Computed values

Within PBEsol, the (101) surface of InGa2Sn (P4/nmm) (8.2 Å film) is found to have a workfunction of 3.98 eV.
the Hf3PtAl3Ge2(10-10) surface (No. 189) (11.7 Å thick film) was studied in SG4, where its workfunction equals 3.64 eV.
the Co2AlSi(110) surface (No. 225) (5.9 Å thick film) was studied in HSE06 (remark: doubtful), where its workfunction equals 4.58 eV.
Within r2SCAN, the LaTa2Fe3(110) surface (No. 123) (4.3 Å thick film) is found to have a workfunction of 3.38 eV.
The (001) surface of Ta6Cr5Mn (Immm) (19.4 Å film) was studied in PBEsol, where its workfunction equals 4.78 eV.
Within LDA, the (010) surface of CrGa2Sb2 (Ibam) (11.7 Å film) is found to have a workfunction of 4.57 eV.
Within PBEsol+D3, a film with its surfaces parallel to the (100) planes of CaAu2Si2 (~11 Å thick, outermost Au replaced by Ag) is found to have a workfunction of 4.32 eV.
the SrAuAg(11-20) surface (No. 187) (7.1 Å thick film) was studied in r2SCAN, where its workfunction equals 3.41 eV.
Within PBEsol+D3, the CaAl4(100) surface (No. 139) (8.6 Å thick film) is found to have a workfunction of 3.91 eV.
A sheet of GeBiTe3 (P21/m) (1 layer) was studied in LDA, where its workfunction equals 5.14 eV.
Within r2SCAN, the CaPt2AlGe(100) surface (No. 129) (8.2 Å thick film) is found to have a workfunction of 3.92 eV.
Within PBEsol, the (110) surface of Zr2Pt2AlBi (I-42d) (6.7 Å film) is found to have a workfunction of 4.03 eV.
the Hf2TlC(10-10) surface (No. 194) (11.5 Å thick film) was studied in PBEsol, where its workfunction equals 3.59 eV.
the LaCoPdP2(110) surface (No. 129) (8.2 Å thick film) was studied in PBEsol, where its workfunction equals 4.02 eV.
the Mg2Ru2P(100) surface (No. 127) (12.0 Å thick film) was studied in rMGGAC, where its workfunction equals 3.41 eV.
the Hf3PTe3(010) surface (No. 11) (9.6 Å thick film) was studied in rev-vdW-DF2, where its workfunction equals 4.43 eV.
Within PBEsol, the (0001) surface of Ti6Al2O (P-3m1) (9.3 Å film) is found to have a workfunction of 4.50 eV.
the VCu2(001) surface (No. 139) (11.3 Å thick film) was studied in AM05, where its workfunction equals 3.89 eV.
Within LDA, the BaPdIn(010) surface (No. 12) (7.1 Å thick film) is found to have a workfunction of 2.60 eV.
A neutral Ta vacancy (next to 14 Ta) in a sheet of Ta5Se2 (28-atom cell) was studied in MS0, where its workfunction equals 3.88 eV.
Within HISS, the BaFe2Si2(101) surface (No. 139) (3.8 Å thick film) is found to have a workfunction of 4.70 eV.
Within HSE12s+SOC, a film with its surfaces parallel to the (100) planes of La2Ru2Ga2C (with a thickness of about 13 Å, orientation given in the ordered crystal's own axes) is found to have a workfunction of 3.62 eV.
Within HSE06, the (100) surface of RuCoNi (I4mm) (10.2 Å film) is found to have a workfunction of 4.23 eV.
Within r2SCAN, a (110) film of LaPt (about 13 Å thick) is found to have a workfunction of 3.12 eV.